O interstitial near the SiO2–Si(111) interface, d = 0.7 Å into Si, interface 1, q = 0: bonded to 2 Si, q = -2: bonded to 2 Si, EF at VBM of Si, referenced to O2 molecules / r²SCAN (remark: one site in one model; not checked against measurements) / ΔHf (q = 0) -3.62 eV
interstitial-type O defect near the interface of an orthorhombic Hf0.5Zr0.5O2(100) layer on non-crystalline SiO2, 0.5 Å into the amorphous SiO2 from interface 2, bonded to 1 O + 1 Zr at charge 0, bonded to 1 Hf + 1 Si + 1 Zr at charge -2, Fermi level at the VBM of orthorhombic Hf0.5Zr0.5O2, against O2 molecules / HISS (remark: one site in one model; not checked against measurements) / ΔHf (q = 0) 2.09 eV / ΔHf (q = -2) 6.53 eV
an O vacancy near the interface of monoclinic ZrO2(001) on amorphous SiO2, 1.8 Å into the monoclinic ZrO2 from interface 2, at a site bonded to 3 Zr, Fermi level at the VBM of monoclinic ZrO2, against O2 molecules / HSE06 (remark: one site in one model; not converged with the cell's size; not checked against measurements) / ΔHf (q = +2) -1.87 eV
CH3CH2C adsorbed on the ZrAl3(110) surface, D0₂₃ structure, Al-terminated / rev-vdW-DF2 (remark: this method missed its lab check) / formation energy referenced to gas-phase CH4 and H2 2.48 eV
atomic H on Al(CH3)-precovered (2.0 nm⁻²) Al/Rh-terminated RhAl(110), periodic surface cell of 1.01 square nanometres / optB88-vdW//rev-vdW-DF2 (remark: the same calculation in rev-vdW-DF2 missed its lab check on clean surfaces) / ΔEf (vs. H2(g)) -0.42 eV / ΔΔE_ads vs. clean surface (positive = weaker binding) 0.02 eV
CH2CH2I adsorbed on Ru(0001) precovered with 9.8 O per nm², 1.02 nm² cell / r2SCAN+rVV10//rev-vdW-DF2 (remark: the same calculation in rev-vdW-DF2 missed its lab check on clean surfaces) / formation energy w.r.t. CH4(g) + HI(g) + H2(g) 0.86 eV
atomic oxygen bound to Mo(110) in the presence of 1.7 preadsorbed acac ligands per nm², 1.75 nm² cell, acac: acetylacetonate / rev-vdW-DF2 (remark: this method missed its lab check on clean surfaces; the search may have missed a lower arrangement of the layer) / formation energy referenced to gas-phase H2O and H2 -1.89 eV
interstitial hydrogen near the interface between amorphous Al2O3 and monolayer WSe2, 4.8 Å into the amorphous Al2O3 from interface 1, bonded to 1 O at charge +1, bonded to 2 Al at charge -1, Fermi level at the VBM of monolayer WSe2, against H2 molecules / HISS (remark: one site in one model; includes a wider rearrangement of the stack; its depth differs with its charge; not checked against measurements) / ΔHf (q = -1) 2.58 eV